DFT results

a (001) superlattice of perovskite SrTiO3 and SrHfO3, 2 and 2 cation planes in turn, stress-free, space group Pmc21, pseudocubic axes a ≤ b, single domain at 0 K and fixed strain by r²SCAN+rVV10 with PBEsol's Born charges and ε∞ (remark: this method missed its lab check; the cell is polar, so this may be a frozen ferroelectric's response; omits the quantum motion that keeps real SrTiO3 non-polar) => smallest principal value of the zero-frequency dielectric tensor 30.6, intermediate principal static relative permittivity 38.4, largest principal static dielectric constant 42.3
perovskite BaTiO3 with 1 Sc for Ti and 1 interstitial H in 8 formula units, lowest arrangement found, stress-free, space group P1, pseudocubic axes a ≤ b ≤ c, single domain at 0 K and fixed strain by GGA-PBEsol (remark: the same calculation in r2SCAN+rVV10 missed its lab check; functionals disagree over twofold along one direction; the cell is polar, so this may be a frozen ferroelectric's response) => smallest principal value of the zero-frequency dielectric tensor 31.5, intermediate principal static relative permittivity 46.3, largest principal static dielectric constant 78.4
BaTiO3-based perovskite alloy with 1 Ca on the Ba sublattice and 1 Zr on the Ti sublattice per 8 formula units, one quasi-random cell, stress-free, space group R3m, pseudocubic axes a ≤ b ≤ c, single domain at 0 K and fixed strain by r²SCAN+rVV10 with PBEsol's Born charges and ε∞ (remark: this method missed its lab check; the cell is polar, so this may be a frozen ferroelectric's response) => smallest principal value of the zero-frequency dielectric tensor 30.2, intermediate principal static relative permittivity 59.1, largest principal static dielectric constant 59.1
rutile-structured TiO2 with Ti-site co-substitution of 2 Sc and 1 Mo per 16-f.u. supercell, lowest arrangement found, stress-free, space group Fmm2, the ideal rutile cell's axes a ≤ b, single domain at 0 K and fixed strain by r²SCAN+rVV10 with PBEsol's Born charges and ε∞ (remark: this method missed its lab check; the rutile cell can't hold a distortion that may lower it; a very soft mode makes the permittivity uncertain along one axis; functionals disagree over twofold along one direction; functionals give different space groups; the cell is polar, so this may be a frozen ferroelectric's response; undoped rutile TiO2 comes out much too soft) => smallest principal value of the zero-frequency dielectric tensor 123, intermediate principal static relative permittivity 439, largest principal static dielectric constant 520
perovskite BaTiO3:Pb (2 Pb_Ba per 8 f.u.), one quasi-random cell, stress-free, space group Cm, pseudocubic axes a ≤ b ≤ c, single domain at 0 K and fixed strain by LDA (remark: the same calculation in r2SCAN+rVV10 missed its lab check; the cell is polar, so this may be a frozen ferroelectric's response) => smallest principal value of the zero-frequency dielectric tensor 48.5, intermediate principal static relative permittivity 247, largest principal static dielectric constant 312
anatase TiO2 co-doped with 2 La and 1 W on Ti sites per 16 formula units, lowest arrangement found, stress-free, space group P1, the ideal anatase cell's axes a ≤ b, single domain at 0 K and fixed strain by LDA (remark: the same calculation in r2SCAN+rVV10 missed its lab check; the cell is polar, so this may be a frozen ferroelectric's response) => smallest principal value of the zero-frequency dielectric tensor 23.5, intermediate principal static relative permittivity 42.9, largest principal static dielectric constant 52.1
perovskite BaTiO3 with 1 In for Ti and 1 Ta for Ti in 8 formula units, lowest arrangement found, stress-free, space group Cm, pseudocubic axes a ≤ b ≤ c, single domain at 0 K and fixed strain by r²SCAN+rVV10 with PBEsol's Born charges and ε∞ (remark: this method missed its lab check; the cell is polar, so this may be a frozen ferroelectric's response) => smallest principal value of the zero-frequency dielectric tensor 24.8, intermediate principal static relative permittivity 57.6, largest principal static dielectric constant 66.3
Sr4Ti3O10 in the Ruddlesden-Popper structure with 2 substitutional Pb on the Sr sublattice per 2-formula-unit cell, lowest arrangement found, stress-free, space group P1, the ideal Ruddlesden-Popper cell's axes a ≤ b, single domain at 0 K and fixed strain by GGA-PBEsol (remark: the same calculation in r2SCAN+rVV10 missed its lab check; a very soft mode makes the permittivity uncertain along one axis; functionals disagree on whether it's polar; the cell is polar, so this may be a frozen ferroelectric's response) => smallest principal value of the zero-frequency dielectric tensor 83.9, intermediate principal static relative permittivity 262, largest principal static dielectric constant 411
(111)-oriented rock-salt SrO/BaO superlattice, 2 and 2 cation planes in turn, stress-free, space group R-3m, pseudocubic axes a ≤ b ≤ c, single domain at 0 K and fixed strain by GGA-PBEsol (remark: not checked against measurements) => smallest principal value of the zero-frequency dielectric tensor 35.6, intermediate principal static relative permittivity 40.9, largest principal static dielectric constant 40.9
anatase TiO2 co-doped with 3 V and 1 Li on Ti sites per 16 formula units, lowest arrangement found, stress-free, space group P1, the ideal anatase cell's axes a ≤ b, single domain at 0 K and fixed strain by LDA (remark: the same calculation in r2SCAN+rVV10 missed its lab check; the cell is polar, so this may be a frozen ferroelectric's response) => smallest principal value of the zero-frequency dielectric tensor 24.5, intermediate principal static relative permittivity 57.5, largest principal static dielectric constant 74.2
BaTiO3-based perovskite alloy with 2 Na on the Ba sublattice and 2 Nb on the Ti sublattice per 8 formula units, one quasi-random cell, stress-free, space group Cm, pseudocubic axes a ≤ b ≤ c, single domain at 0 K and fixed strain by r²SCAN+rVV10 with PBEsol's Born charges and ε∞ (remark: this method missed its lab check; the cell is polar, so this may be a frozen ferroelectric's response; its force constants are noisier than usual) => smallest principal value of the zero-frequency dielectric tensor 43.4, intermediate principal static relative permittivity 105, largest principal static dielectric constant 142
a (001) superlattice of perovskite SrTiO3 and SrZrO3, 2 and 2 cation planes in turn, stress-free, space group Pmc21, pseudocubic axes a ≤ b, single domain at 0 K and fixed strain by r²SCAN+rVV10 with PBEsol's Born charges and ε∞ (remark: this method missed its lab check; the cell is polar, so this may be a frozen ferroelectric's response; omits the quantum motion that keeps real SrTiO3 non-polar) => smallest principal value of the zero-frequency dielectric tensor 32.4, intermediate principal static relative permittivity 39.3, largest principal static dielectric constant 49.8
perovskite SrZrO3 with 1 Sc for Zr and 1 Ta for Zr in 8 formula units, lowest arrangement found, stress-free, space group P-1, pseudocubic axes a ≤ b ≤ c, single domain at 0 K and fixed strain by GGA-PBEsol (remark: the same calculation in r2SCAN+rVV10 missed its lab check; its force constants are noisier than usual) => smallest principal value of the zero-frequency dielectric tensor 36.5, intermediate principal static relative permittivity 38.8, largest principal static dielectric constant 41.2
perovskite SrZrO3:C (1 C_Zr per 8 f.u.), stress-free, space group P1, pseudocubic axes a ≤ b ≤ c, single domain at 0 K and fixed strain by LDA (remark: the same calculation in r2SCAN+rVV10 missed its lab check) => smallest principal value of the zero-frequency dielectric tensor 24.7, intermediate principal static relative permittivity 24.8, largest principal static dielectric constant 29.4
BaTiO3-based perovskite alloy with 3 Nd on the Ba sublattice and 3 Al on the Ti sublattice per 8 formula units, one quasi-random cell, stress-free, space group P1, pseudocubic axes a ≤ b ≤ c, single domain at 0 K and fixed strain by GGA-PBEsol (remark: the same calculation in r2SCAN+rVV10 missed its lab check; a very soft mode makes the permittivity uncertain along one axis; functionals disagree over twofold along one direction; the cell is polar, so this may be a frozen ferroelectric's response) => smallest principal value of the zero-frequency dielectric tensor 61.1, intermediate principal static relative permittivity 111, largest principal static dielectric constant 440
SrTiO3-based perovskite alloy with 1 Ca on the Sr sublattice and 1 Zr on the Ti sublattice per 8 formula units, one quasi-random cell, stress-free, space group P1, pseudocubic axes a ≤ b ≤ c, single domain at 0 K and fixed strain by LDA (remark: the same calculation in r2SCAN+rVV10 missed its lab check; the perovskite cell's tilts and polarity may come from its cation order; a very soft mode makes the permittivity uncertain along one axis; the cell is polar, so this may be a frozen ferroelectric's response; omits the quantum motion that keeps real SrTiO3 non-polar) => smallest principal value of the zero-frequency dielectric tensor 88.7, intermediate principal static relative permittivity 137, largest principal static dielectric constant 290
anatase-phase TiO2/HfO2 superlattice with (001) interfaces, 2 and 1 cation planes in turn, stress-free, space group C2/c, the ideal anatase cell's axes a ≤ b, single domain at 0 K and fixed strain by r²SCAN+rVV10 with PBEsol's Born charges and ε∞ (remark: this method missed its lab check) => smallest principal value of the zero-frequency dielectric tensor 18.4, intermediate principal static relative permittivity 44.6, largest principal static dielectric constant 50.0
RP-structured Ca4Hf3O10, (001) film at +2% biaxial strain, space group P21/c, the ideal Ruddlesden-Popper cell's axes a ≤ b, single domain at 0 K and fixed strain by GGA-PBEsol (remark: not checked against measurements; the Ruddlesden-Popper cell can't hold tilts that may lower it) => smallest principal value of the zero-frequency dielectric tensor 20.9, intermediate principal static relative permittivity 30.8, largest principal static dielectric constant 31.8